Relaxed structures from a DFT study of interstitial H in amorphous In-Mg oxide (In:Mg = 5:1)

They can include metastable forms and reference structures, such as a clean host or a free molecule. Learned potentials proposed many of the starting structures, and made any amorphous part.

A periodic cell (HIn50Mg10O85, charge +1), relaxed in r2SCAN:
146
Lattice="12.3661 0 0 0 12.3661 0 0 0 12.3661" pbc="T T T"
In 11.604 4.082 0.121
In 6.787 11.286 0.177
O 11.764 6.149 0.432
O 4.339 3.064 0.462
In 5.026 5.249 0.551
O 11.234 12.164 0.704
O 9.663 3.508 0.832
O 2.24 1.177 0.941
In 11.022 8.061 0.985
Mg 9.485 1.201 1.145
O 8.674 11.563 1.112
In 2.364 3.333 1.246
O 3.757 8.665 1.314
In 1.718 9.423 1.331
O 6.773 4.24 1.414
O 1.588 7.007 1.742
Mg 6.947 8.007 1.729
O 9.014 8.351 1.687
In 5.949 2.188 1.797
O 6.561 9.952 1.807
O 0.331 3.726 1.905
O 3.452 5.004 2.126
O 12.119 9.668 2.112
O 5.603 6.656 2.209
In 4.613 10.381 2.221
O 7.922 1.762 2.411
O 4.854 0.43 2.586
O 2.624 10.881 2.609
In 0.238 5.697 2.712
In 3.47 7.111 2.694
In 11.594 11.618 2.703
In 8.404 10.212 2.768
In 2.673 0.607 2.982
O 10.452 1.665 3.013
In 9.343 3.531 3.041
O 11.33 7.244 3.026
O 2.348 2.665 3.341
In 6.51 5.255 3.413
O 8.578 5.433 3.407
O 0.588 0.526 3.52
In 0.002 2.545 3.638
O 5.42 3.378 3.684
O 7.532 8.441 3.846
O 9.869 11.304 3.772
In 9.385 7.348 3.88
O 2.046 8.439 3.853
O 11.22 4.36 4.049
Mg 12.295 8.879 4.011
In 8.746 0.736 4.188
In 3.376 4.273 4.164
O 7.232 11.516 4.335
O 4.766 10.166 4.401
O 1.499 5.381 4.494
Mg 2.649 10.253 4.622
O 4.047 6.386 4.666
In 5.211 12.281 4.71
O 10.463 8.885 4.843
O 8.433 2.786 5.012
O 3.08 12.33 4.979
O 0.65 10.581 5.08
In 6.519 9.508 5.32
Mg 1.096 0.271 5.485
O 6.663 5.207 5.569
In 2.281 7.314 5.568
O 0.59 2.376 5.69
In 6.106 3.091 5.684
Mg 9.739 10.481 5.698
In 12.244 4.992 5.819
O 9.216 6.768 6.027
O 9.551 0.083 6.221
O 6.117 1.078 6.215
O 4.135 3.993 6.173
O 0.194 7.172 6.203
In 8.733 4.691 6.268
O 2.702 9.289 6.446
In 4.938 6.106 6.584
Mg 10.769 7.977 6.553
O 8.084 9.721 6.736
O 5.819 8.084 6.83
O 10.652 4.219 7.027
In 8.341 1.404 7.226
In 0.844 10.209 7.165
O 10.957 9.937 7.304
O 0.354 12.346 7.346
In 11.805 2.446 7.375
O 7.46 3.263 7.397
In 7.809 7.58 7.447
In 2.707 3.267 7.518
O 3.008 6.801 7.544
O 1.03 4.705 7.598
O 3.452 1.353 7.679
Mg 10.79 11.955 7.864
Mg 5.287 0.641 8.034
In 4.069 9.44 8.024
O 5.526 10.914 8.056
In 0.806 6.901 8.242
O 8.234 5.659 8.288
O 10.262 1.519 8.404
O 10.979 7.152 8.526
O 5.444 5.793 8.571
In 7.491 10.528 8.721
O 2.538 10.826 8.705
O 7.524 0.263 8.77
O 0.959 2.353 8.796
In 1.966 0.469 8.858
O 0.578 8.947 8.914
In 6.77 4.292 9.136
O 8.499 8.608 9.164
O 5.778 2.229 9.378
In 10.795 9.126 9.358
O 3.23 4.106 9.461
In 9.939 5.624 9.459
In 3.705 6.311 9.626
O 10.48 11.192 9.693
In 1.077 4.093 9.922
O 1.507 6.207 10.012
O 3.755 8.555 9.951
H 11.926 11.694 9.96
O 11.266 4.248 10.221
O 0.509 11.894 10.224
O 8.435 3.313 10.318
In 10.351 2.239 10.353
In 1.835 9.803 10.428
In 7.325 1.405 10.548
O 3.109 1.158 10.589
In 4.345 2.876 10.727
O 7.789 10.501 10.901
O 6.049 4.471 11.14
O 8.927 6.17 11.229
In 8.239 8.209 11.257
O 9.143 0.933 11.493
O 10.253 9.008 11.518
O 11.992 2.157 11.614
In 9.8 11.193 11.679
O 3.768 6.482 11.764
Mg 4.624 8.463 11.845
O 0.966 8.562 11.897
O 1.468 4.328 11.962
In 0.636 0.405 12.136
In 8.068 4.489 12.129
In 1.523 6.522 12.099
In 3.718 0.037 12.168
O 6.059 0.921 12.212
O 6.477 7.857 12.161
O 2.032 11.05 12.177
O 4.805 10.688 12.296

A periodic cell (HIn50Mg10O85, charge +1), relaxed in HSE06:
146
Lattice="12.3661 0 0 0 12.3661 0 0 0 12.3661" pbc="T T T"
In 11.597 4.093 0.139
In 6.774 11.284 0.166
O 11.764 6.164 0.423
O 4.329 3.059 0.453
In 5.015 5.222 0.551
O 11.225 12.143 0.707
O 9.657 3.552 0.839
O 2.22 1.173 0.936
In 10.994 8.046 1.004
O 8.66 11.554 1.093
Mg 9.464 1.186 1.151
In 2.36 3.326 1.254
O 3.761 8.654 1.327
In 1.728 9.419 1.322
O 6.763 4.232 1.398
O 1.598 6.987 1.741
Mg 6.942 8.018 1.724
O 9.017 8.356 1.72
In 5.955 2.179 1.794
O 6.553 9.963 1.804
O 0.332 3.731 1.913
O 3.457 4.992 2.129
O 12.131 9.645 2.099
O 5.611 6.643 2.199
In 4.612 10.373 2.227
O 7.919 1.765 2.414
O 4.841 0.45 2.597
O 2.634 10.87 2.601
In 0.249 5.697 2.715
In 3.471 7.096 2.696
In 11.59 11.586 2.692
In 8.383 10.233 2.768
In 2.66 0.597 2.984
O 10.438 1.681 3.008
In 9.346 3.536 3.044
O 11.326 7.227 3.033
O 2.346 2.657 3.337
In 6.517 5.242 3.395
O 8.576 5.435 3.413
O 0.573 0.506 3.49
In 12.352 2.528 3.635
O 5.428 3.387 3.679
O 9.867 11.306 3.758
In 9.377 7.361 3.881
O 2.062 8.422 3.869
O 7.538 8.468 3.85
O 11.232 4.358 4.04
Mg 12.299 8.871 4.007
In 8.75 0.743 4.189
In 3.374 4.262 4.163
O 7.234 11.534 4.329
O 4.78 10.18 4.408
O 1.498 5.381 4.491
Mg 2.652 10.248 4.628
O 4.038 6.377 4.668
In 5.205 12.289 4.697
O 10.469 8.883 4.846
O 8.433 2.787 5.011
O 3.071 12.32 4.967
O 0.655 10.553 5.08
In 6.522 9.51 5.32
Mg 1.07 0.253 5.478
O 6.661 5.196 5.557
In 2.289 7.312 5.58
O 0.514 2.291 5.673
In 6.116 3.09 5.671
Mg 9.737 10.482 5.702
In 12.23 5.027 5.791
O 9.204 6.783 6.033
O 9.55 0.087 6.223
O 6.087 1.09 6.195
O 4.134 3.983 6.162
O 0.198 7.163 6.226
In 8.717 4.707 6.271
O 2.714 9.283 6.478
In 4.946 6.1 6.572
Mg 10.77 7.982 6.555
O 8.068 9.738 6.738
O 5.842 8.065 6.817
O 10.644 4.261 6.991
In 8.381 1.425 7.234
In 0.845 10.192 7.161
O 10.955 9.933 7.309
In 11.835 2.551 7.394
O 7.47 3.263 7.393
In 7.818 7.595 7.447
O 0.399 12.287 7.359
In 2.739 3.288 7.545
O 2.978 6.744 7.531
O 1.002 4.636 7.562
O 3.447 1.373 7.694
Mg 10.824 11.976 7.862
Mg 5.285 0.667 8.021
In 4.07 9.484 8.052
O 5.532 10.932 8.07
O 8.231 5.671 8.298
In 0.798 6.892 8.254
O 10.308 1.554 8.392
O 10.979 7.16 8.549
O 5.416 5.747 8.551
In 7.492 10.554 8.71
O 7.558 0.282 8.763
O 0.959 2.346 8.823
O 2.558 10.832 8.755
In 1.971 0.469 8.854
O 0.581 8.946 8.911
In 6.775 4.289 9.134
O 8.49 8.63 9.155
O 5.795 2.232 9.383
In 10.797 9.14 9.353
O 3.224 4.093 9.487
In 9.931 5.643 9.475
In 3.703 6.302 9.614
O 10.505 11.193 9.698
O 3.774 8.533 9.936
In 1.078 4.07 9.952
O 1.505 6.177 10.002
H 11.944 11.714 9.967
O 11.259 4.257 10.215
O 0.515 11.931 10.235
In 10.354 2.249 10.35
O 8.434 3.308 10.326
In 1.838 9.801 10.429
In 7.339 1.401 10.546
O 3.145 1.145 10.581
In 4.361 2.858 10.727
O 7.781 10.527 10.885
O 6.057 4.473 11.136
O 8.904 6.177 11.224
In 8.235 8.22 11.231
O 9.16 0.941 11.486
O 10.239 9.009 11.522
O 11.97 2.174 11.633
In 9.786 11.199 11.666
O 3.777 6.461 11.753
Mg 4.618 8.426 11.851
O 1.039 8.545 11.885
O 1.457 4.33 11.978
In 0.603 0.415 12.147
In 8.062 4.49 12.125
In 1.527 6.511 12.097
In 3.669 0.021 12.168
O 6.1 0.929 12.211
O 6.491 7.905 12.154
O 1.995 11.049 12.178
O 4.786 10.717 12.329

A periodic cell (HIn50Mg10O85, charge -1), relaxed in r2SCAN:
146
Lattice="12.3661 0 0 0 12.3661 0 0 0 12.3661" pbc="T T T"
In 11.586 4.222 0.076
In 6.63 11.253 0.149
O 11.76 6.335 0.179
O 4.304 3.095 0.455
In 5.051 5.269 0.552
O 11.125 12.115 0.731
O 9.662 3.62 0.806
O 2.004 1.27 0.905
In 10.795 7.982 1.077
O 8.522 11.553 1.123
Mg 9.437 1.124 1.151
In 2.302 3.359 1.192
In 1.762 9.404 1.268
O 6.748 4.195 1.398
O 3.838 8.674 1.476
In 5.885 2.137 1.732
O 1.54 7.049 1.685
Mg 6.819 8.011 1.773
O 6.484 9.942 1.796
O 0.279 3.851 1.883
O 8.884 8.334 1.911
O 12.107 9.567 2.006
O 4.578 0.394 2.062
O 3.38 5.014 2.111
O 7.848 1.721 2.337
O 5.59 6.58 2.273
In 4.58 10.466 2.297
O 2.517 10.869 2.601
In 3.453 7.094 2.704
In 11.59 11.498 2.705
In 0.281 5.747 2.789
In 2.584 0.615 2.901
In 8.226 10.282 2.874
O 10.378 1.744 2.957
In 9.355 3.624 2.983
O 11.252 7.199 3.049
O 2.276 2.671 3.307
O 8.578 5.538 3.314
In 6.548 5.173 3.399
O 0.5 0.535 3.459
In 12.304 2.555 3.56
O 5.385 3.33 3.648
O 9.813 11.323 3.747
O 1.942 8.38 3.862
In 9.29 7.442 3.972
Mg 12.247 8.814 3.959
In 8.639 0.805 4.14
In 3.373 4.236 4.129
O 11.214 4.379 4.068
O 7.461 8.581 4.054
O 4.668 10.143 4.4
O 7.064 11.61 4.361
O 1.502 5.352 4.517
Mg 2.568 10.217 4.541
O 4.015 6.367 4.65
O 8.343 2.967 4.83
O 10.491 8.919 4.931
O 0.534 10.595 4.917
O 2.968 12.354 4.916
In 4.999 12.101 5.26
Mg 1.031 0.292 5.407
In 6.468 9.663 5.542
O 0.517 2.343 5.63
In 6.159 3.089 5.641
O 6.688 5.189 5.56
In 2.267 7.294 5.563
Mg 9.862 10.601 5.78
In 12.259 4.91 5.854
O 9.5 0.254 6.034
O 4.146 3.954 6.121
O 9.25 6.744 6.073
O 0.167 7.13 6.198
O 6.15 1.151 6.286
In 8.792 4.641 6.261
O 2.639 9.351 6.407
In 4.962 6.096 6.523
Mg 10.771 7.993 6.643
O 5.87 8.034 6.831
O 8.199 9.756 6.85
O 10.685 4.075 7.017
In 0.754 10.158 6.979
O 5.318 10.98 7.123
In 8.328 1.255 7.315
In 11.759 2.255 7.324
O 0.485 12.292 7.295
O 7.599 3.177 7.375
O 11.022 9.983 7.444
In 2.764 3.253 7.517
O 3.068 6.804 7.47
In 7.798 7.527 7.469
O 1.115 4.723 7.577
O 3.498 1.324 7.653
In 4.068 9.455 7.983
Mg 5.323 0.62 8.061
In 0.916 6.905 8.197
O 8.289 5.594 8.285
O 10.309 1.325 8.498
O 5.476 5.614 8.457
O 11.085 7.162 8.602
Mg 11.317 11.891 8.583
O 0.968 2.35 8.721
O 0.809 8.95 8.72
O 7.346 0.1 8.777
In 8.115 10.495 8.844
In 2.044 0.467 8.9
O 2.882 10.906 9.012
In 6.828 4.204 9.089
O 8.568 8.398 9.214
O 5.818 2.204 9.345
O 3.252 4.075 9.451
In 9.936 5.715 9.526
In 3.839 6.296 9.582
In 11.003 9.031 9.594
O 4.332 8.357 9.711
O 10.023 10.951 9.702
In 1.08 4.113 9.847
O 1.579 6.204 9.963
O 0.364 12.015 10.033
O 11.256 4.273 10.182
O 8.428 3.245 10.322
In 10.334 2.264 10.369
In 1.588 10.06 10.409
In 7.335 1.336 10.542
O 3.163 1.175 10.632
In 4.395 2.867 10.728
O 7.631 10.373 10.934
H 12.139 9.496 10.989
O 6.059 4.436 11.099
In 8.011 8.137 11.239
O 8.855 6.143 11.261
O 9.154 0.864 11.466
O 11.892 2.224 11.685
O 3.786 6.366 11.728
O 2.143 8.558 11.727
O 9.973 8.916 11.704
Mg 4.377 8.484 11.8
In 9.699 11.077 11.793
O 1.406 4.353 11.909
In 0.457 0.419 12.029
In 1.597 6.537 12.036
O 6.075 0.935 12.145
In 8.021 4.449 12.114
O 6.316 7.743 12.234
O 1.797 11.165 12.249
In 3.59 0.075 12.31
O 4.646 10.675 12.264

A periodic cell (HIn50Mg10O85, charge -1), relaxed in HSE06:
146
Lattice="12.3661 0 0 0 12.3661 0 0 0 12.3661" pbc="T T T"
In 11.587 4.229 0.09
In 6.625 11.233 0.137
O 11.77 6.339 0.196
O 4.297 3.089 0.445
In 5.029 5.231 0.548
O 11.119 12.1 0.734
O 9.661 3.695 0.825
O 1.991 1.268 0.909
In 10.79 7.982 1.08
O 8.517 11.522 1.105
Mg 9.411 1.073 1.17
In 2.296 3.348 1.199
In 1.769 9.402 1.274
O 6.741 4.181 1.381
O 3.836 8.672 1.486
In 5.888 2.118 1.722
O 1.56 7.033 1.684
Mg 6.811 8.02 1.734
O 6.474 9.951 1.804
O 0.284 3.849 1.891
O 8.882 8.321 1.917
O 4.555 0.399 2.042
O 12.116 9.562 2.006
O 3.385 5 2.111
O 5.604 6.568 2.241
O 7.836 1.692 2.343
In 4.577 10.464 2.305
O 2.526 10.864 2.603
In 3.462 7.083 2.698
In 11.583 11.485 2.701
In 0.29 5.747 2.777
In 2.574 0.607 2.909
In 8.212 10.285 2.876
O 10.367 1.752 2.953
In 9.372 3.628 2.992
O 11.256 7.188 3.044
O 2.275 2.664 3.309
O 8.574 5.525 3.345
O 0.491 0.52 3.45
In 6.549 5.162 3.374
In 12.298 2.54 3.567
O 5.388 3.336 3.637
O 9.806 11.323 3.73
O 1.949 8.371 3.871
In 9.287 7.445 3.962
Mg 12.252 8.809 3.952
In 8.627 0.799 4.144
In 3.37 4.229 4.126
O 11.231 4.371 4.062
O 7.485 8.609 4.07
O 4.672 10.15 4.407
O 7.054 11.609 4.365
O 1.501 5.355 4.505
Mg 2.567 10.212 4.547
O 4.015 6.361 4.641
O 8.346 2.964 4.83
O 10.495 8.909 4.922
O 0.538 10.579 4.924
O 2.968 12.353 4.915
In 4.991 12.093 5.279
Mg 1.014 0.275 5.419
O 6.676 5.172 5.54
In 6.464 9.659 5.545
O 0.46 2.279 5.63
In 6.158 3.087 5.62
In 2.28 7.293 5.563
In 12.252 4.952 5.83
Mg 9.843 10.584 5.778
O 9.457 0.232 6.033
O 4.136 3.942 6.106
O 9.243 6.75 6.07
O 0.179 7.121 6.209
O 6.124 1.165 6.274
In 8.768 4.654 6.254
O 2.645 9.342 6.425
In 4.971 6.091 6.513
Mg 10.78 7.983 6.628
O 5.907 8.004 6.812
O 8.183 9.77 6.86
O 10.677 4.132 6.988
In 0.747 10.138 6.974
O 5.308 10.982 7.135
In 8.354 1.28 7.317
O 0.538 12.236 7.322
In 11.788 2.375 7.361
O 7.601 3.182 7.373
O 3.049 6.749 7.45
O 11.02 9.948 7.434
In 2.789 3.273 7.54
In 7.823 7.549 7.466
O 1.087 4.674 7.56
O 3.501 1.346 7.689
In 4.043 9.501 8.012
Mg 5.336 0.661 8.058
In 0.918 6.896 8.202
O 8.282 5.606 8.29
O 5.442 5.565 8.441
O 10.347 1.376 8.487
O 11.09 7.158 8.608
Mg 11.353 11.94 8.597
O 0.823 8.941 8.711
O 7.374 0.129 8.769
O 0.976 2.347 8.754
In 8.136 10.525 8.835
In 2.057 0.465 8.915
In 6.831 4.207 9.093
O 2.886 10.911 9.076
O 8.587 8.424 9.204
O 5.833 2.211 9.363
O 3.244 4.066 9.474
In 9.935 5.72 9.521
In 10.999 9.048 9.545
In 3.841 6.292 9.574
O 4.319 8.345 9.687
O 10.039 10.975 9.685
In 1.083 4.106 9.871
O 1.583 6.187 9.958
O 0.373 12.039 10.059
O 11.252 4.277 10.18
O 8.426 3.242 10.335
In 10.331 2.272 10.382
In 1.557 10.062 10.421
In 7.346 1.335 10.55
O 3.188 1.161 10.648
In 4.399 2.853 10.727
O 7.645 10.403 10.912
H 12.109 9.503 10.952
O 6.064 4.441 11.097
O 8.842 6.15 11.238
In 8.036 8.155 11.219
O 9.165 0.869 11.469
O 11.876 2.234 11.699
O 3.798 6.365 11.721
O 2.119 8.559 11.734
O 9.977 8.932 11.714
Mg 4.382 8.484 11.792
In 9.698 11.081 11.778
O 1.403 4.359 11.922
In 0.44 0.428 12.047
In 1.605 6.538 12.034
In 8.02 4.463 12.111
O 6.113 0.923 12.152
O 6.335 7.818 12.199
In 3.562 0.053 12.32
O 4.641 10.678 12.272
O 1.773 11.161 12.262

A periodic cell (HIn50Mg10O85, charge +1), relaxed in r2SCAN:
146
Lattice="12.3661 0 0 0 12.3661 0 0 0 12.3661" pbc="T T T"
In 11.595 4.153 0.09
In 6.742 11.228 0.171
O 4.315 2.99 0.377
O 11.79 6.221 0.429
In 5.065 5.233 0.502
H 2.205 10.977 0.531
O 11.238 12.119 0.649
O 2.076 1.222 0.834
O 9.659 3.523 0.798
Mg 9.436 1.187 1.119
In 10.882 8.007 1.088
O 8.633 11.539 1.127
In 2.334 3.331 1.176
O 6.754 4.165 1.373
O 3.797 8.605 1.382
In 1.645 9.017 1.64
In 5.912 2.147 1.77
O 1.671 6.828 1.762
Mg 6.921 7.991 1.776
O 8.934 8.363 1.782
O 6.513 9.922 1.799
O 0.314 3.769 1.872
O 4.616 0.391 2.067
O 3.532 4.913 2.086
O 12.022 9.603 2.125
O 5.668 6.568 2.228
In 4.565 10.419 2.205
O 2.473 10.86 2.345
O 7.862 1.692 2.353
In 3.608 6.995 2.672
In 11.532 11.586 2.654
In 0.202 5.685 2.769
In 2.595 0.587 2.853
O 10.407 1.694 2.947
In 8.275 10.267 2.867
In 9.377 3.597 2.984
O 11.293 7.234 3.1
O 8.599 5.535 3.234
O 2.315 2.635 3.277
In 6.58 5.143 3.389
O 0.529 0.506 3.46
In 12.333 2.524 3.556
O 5.409 3.315 3.661
O 1.915 8.443 3.778
O 9.821 11.326 3.773
O 11.218 4.354 4.043
In 9.316 7.407 3.956
O 7.487 8.537 3.991
In 3.379 4.197 4.131
Mg 12.181 8.89 4.083
In 8.646 0.791 4.151
O 4.651 10.113 4.318
O 7.074 11.564 4.365
O 1.509 5.33 4.494
Mg 2.558 10.227 4.532
O 4.009 6.379 4.652
O 8.352 2.982 4.816
O 2.979 12.291 4.844
O 10.419 8.924 4.953
O 0.574 10.595 5.042
In 5.021 12.079 5.198
Mg 1.045 0.254 5.4
In 2.232 7.269 5.488
In 6.49 9.646 5.482
O 0.566 2.41 5.628
O 6.675 5.204 5.557
In 6.162 3.091 5.653
In 12.285 4.846 5.849
Mg 9.89 10.615 5.807
O 9.488 0.261 6.051
O 4.142 3.973 6.136
O 9.24 6.718 6.051
O 0.189 7.14 6.168
O 6.142 1.139 6.264
In 8.805 4.623 6.26
O 2.605 9.253 6.34
In 4.95 6.092 6.542
Mg 10.779 7.958 6.608
O 5.838 8.073 6.86
O 8.189 9.735 6.864
O 10.697 4.034 7.012
In 0.862 10.206 7.14
O 5.295 10.958 7.075
O 0.403 0.022 7.281
In 8.302 1.249 7.331
In 11.748 2.169 7.288
O 7.587 3.185 7.37
O 11.086 9.957 7.434
In 2.71 3.227 7.474
O 3.086 6.895 7.506
In 7.813 7.543 7.455
O 3.45 1.301 7.614
O 1.133 4.772 7.58
In 4.082 9.381 7.836
Mg 5.287 0.637 8.027
In 0.89 6.906 8.184
O 8.271 5.607 8.27
O 10.268 1.321 8.501
O 5.479 5.746 8.52
O 11.071 7.102 8.524
Mg 11.312 11.909 8.598
O 0.957 2.369 8.704
O 2.608 10.803 8.652
O 7.306 0.079 8.792
In 1.998 0.461 8.897
In 8.105 10.492 8.86
O 0.666 8.918 8.966
In 6.812 4.247 9.073
O 8.621 8.393 9.218
O 5.833 2.241 9.306
O 3.233 4.114 9.396
In 9.936 5.666 9.477
In 10.929 9.002 9.47
In 3.763 6.317 9.588
O 10.039 10.938 9.678
In 1.06 4.126 9.828
O 3.897 8.571 9.859
O 1.565 6.237 9.979
O 0.346 11.997 10.032
O 11.267 4.288 10.205
O 8.429 3.277 10.309
In 10.336 2.273 10.351
In 2.028 9.736 10.381
O 3.286 1.124 10.512
In 7.332 1.367 10.522
In 4.377 2.918 10.637
O 7.746 10.311 10.982
O 6.058 4.463 11.087
O 8.96 6.133 11.279
In 8.216 8.137 11.301
O 9.149 0.871 11.447
O 11.927 2.223 11.628
O 10.296 8.941 11.588
O 3.797 6.476 11.733
In 9.795 11.112 11.765
In 0.546 0.445 11.937
O 1.446 4.338 11.892
Mg 4.644 8.475 11.87
O 1.285 8.603 11.959
O 2.087 11.248 11.963
O 6.118 0.891 12.15
In 8.053 4.456 12.113
In 1.558 6.503 12.063
O 6.459 7.741 12.208
In 3.884 0.268 12.276
O 4.732 10.69 12.252

A periodic cell (HIn50Mg10O85, charge +1), relaxed in HSE06:
146
Lattice="12.3661 0 0 0 12.3661 0 0 0 12.3661" pbc="T T T"
In 11.592 4.173 0.103
In 6.73 11.198 0.158
O 4.309 3 0.363
O 11.802 6.245 0.41
In 5.055 5.189 0.498
H 2.175 10.954 0.476
O 11.239 12.088 0.646
O 2.071 1.22 0.819
O 9.655 3.589 0.82
Mg 9.41 1.16 1.133
In 10.87 8.002 1.097
O 8.62 11.511 1.109
In 2.328 3.323 1.171
O 6.749 4.137 1.36
O 3.819 8.59 1.423
In 1.665 8.997 1.666
In 5.91 2.127 1.766
O 1.691 6.816 1.771
Mg 6.92 7.999 1.765
O 8.941 8.361 1.815
O 6.503 9.932 1.811
O 0.322 3.787 1.876
O 4.593 0.397 2.042
O 3.534 4.894 2.09
O 12.036 9.585 2.118
O 5.69 6.542 2.205
In 4.56 10.418 2.219
O 2.478 10.853 2.328
O 7.84 1.648 2.354
In 11.532 11.559 2.643
In 3.635 6.963 2.666
In 2.582 0.576 2.842
In 0.221 5.691 2.785
O 10.391 1.716 2.94
In 8.259 10.277 2.872
In 9.406 3.62 2.997
O 11.291 7.22 3.098
O 2.314 2.624 3.263
O 8.598 5.535 3.257
O 0.515 0.497 3.434
In 6.59 5.119 3.371
In 12.327 2.516 3.542
O 5.41 3.313 3.655
O 1.892 8.446 3.798
O 9.819 11.33 3.754
O 11.241 4.355 4.038
In 9.311 7.417 3.955
O 7.499 8.563 4.008
In 8.64 0.793 4.148
In 3.373 4.179 4.128
Mg 12.181 8.89 4.082
O 4.648 10.127 4.329
O 7.066 11.564 4.377
O 1.515 5.322 4.501
Mg 2.549 10.227 4.546
O 3.999 6.384 4.649
O 8.351 2.994 4.804
O 2.975 12.295 4.831
O 10.424 8.917 4.955
O 0.572 10.599 5.052
In 5.008 12.076 5.218
Mg 1.028 0.253 5.391
O 6.662 5.193 5.542
In 2.232 7.269 5.49
In 6.492 9.654 5.489
O 0.527 2.377 5.607
In 6.161 3.095 5.641
In 12.293 4.844 5.847
Mg 9.881 10.608 5.805
O 9.451 0.254 6.043
O 4.13 3.969 6.122
O 9.231 6.721 6.053
O 0.197 7.118 6.185
O 6.113 1.155 6.257
In 8.799 4.627 6.262
O 2.592 9.251 6.362
In 4.955 6.096 6.53
Mg 10.789 7.949 6.605
O 5.857 8.064 6.857
O 8.181 9.747 6.874
O 10.7 4.035 6.979
In 0.853 10.217 7.146
O 5.288 10.957 7.079
O 0.411 0.018 7.287
In 8.313 1.265 7.333
In 11.771 2.196 7.303
O 7.588 3.188 7.363
O 11.091 9.942 7.432
In 2.736 3.251 7.503
O 3.081 6.875 7.494
In 7.826 7.553 7.45
O 3.448 1.324 7.638
O 1.133 4.763 7.581
In 4.072 9.407 7.837
Mg 5.289 0.678 8.03
In 0.895 6.908 8.191
O 8.276 5.611 8.277
O 10.282 1.353 8.498
O 5.457 5.706 8.502
O 11.075 7.103 8.54
Mg 11.322 11.942 8.613
O 0.97 2.387 8.71
O 2.593 10.807 8.669
O 7.331 0.097 8.786
In 2.003 0.471 8.907
In 8.124 10.511 8.852
O 0.662 8.921 8.982
In 6.821 4.249 9.076
O 8.623 8.407 9.206
O 5.85 2.251 9.318
O 3.231 4.111 9.422
In 9.936 5.677 9.488
In 10.927 9.006 9.46
In 3.771 6.314 9.582
O 10.055 10.94 9.675
In 1.056 4.14 9.831
O 3.904 8.565 9.838
O 1.578 6.24 9.978
O 0.33 12.095 10.033
O 11.261 4.291 10.204
O 8.425 3.265 10.324
In 10.332 2.276 10.362
In 2.057 9.708 10.377
O 3.329 1.105 10.506
In 7.334 1.358 10.531
In 4.385 2.905 10.634
O 7.75 10.331 10.959
O 6.069 4.468 11.085
O 8.936 6.138 11.265
In 8.218 8.148 11.271
O 9.149 0.872 11.452
O 10.285 8.941 11.588
O 11.879 2.234 11.676
O 3.817 6.463 11.729
In 9.786 11.112 11.759
In 0.524 0.465 11.948
O 1.436 4.341 11.893
Mg 4.64 8.46 11.892
O 2.067 11.253 11.923
O 1.374 8.594 11.978
O 6.119 0.862 12.14
In 8.051 4.459 12.111
In 1.572 6.498 12.069
O 6.479 7.806 12.198
In 3.873 0.242 12.271
O 4.719 10.674 12.265
